- TiTa2B4 (titanium tantalum boride) (Immm, No. 71): r2SCAN meta-GGA formation energy -0.97 eV/atom
- K2MoCl4 (potassium molybdenum chloride) (I4/mmm, No. 139): r2SCAN+rVV10 formation energy -1.80 eV/atom
- Ba2Pd4Ag3In3 intermetallic (Pmm2, No. 25): r2SCAN meta-GGA formation energy -0.47 eV/atom
- Ba2AuP (Fd-3m): r2SCAN meta-GGA formation energy -1.05 eV/atom
- NaCdOF (P4/mmm, No. 123): r2SCAN meta-GGA formation energy -2.09 eV/atom
- Na2ZnS2 (P42/mcm): HSE06 hybrid DFT formation energy -1.04 eV/atom
- Hf3Ir2Pt13Sn2 intermetallic (P4/mmm, No. 123): DFT (PBE) formation energy -0.76 eV/atom
- ZrSnF6 (zirconium tin fluoride) (Fm-3m, No. 225): r2SCAN+rVV10 formation energy -3.35 eV/atom
- LaPaO4 (lanthanum protactinium oxide) (I41/amd, No. 141): r2SCAN meta-GGA formation energy -3.97 eV/atom
- BaGaPbH (P3m1): r2SCAN meta-GGA formation energy -0.56 eV/atom
- LiPO3 (Pbcn): HSE06 hybrid DFT formation energy -2.38 eV/atom; vs measured: LiPO3 (monoclinic, P2/c): formation enthalpy -1254.8 kJ/mol, or -2.601 eV/atom (298 K)
- cubic strontium nickel tungstate: r2SCAN+U formation energy -2.62 eV/atom
- BaCaIrH5 (barium calcium iridium hydride) (P4/nmm, No. 129): r2SCAN meta-GGA formation energy -0.68 eV/atom
- EuCd intermetallic (Pm-3m, No. 221): r2SCAN meta-GGA formation energy -0.40 eV/atom
- LiTl9Mn3F24 (Pmm2): r2SCAN+U formation energy -2.30 eV/atom
- Pt2SeS (P-4m2, No. 115): HSE06 hybrid DFT formation energy -0.55 eV/atom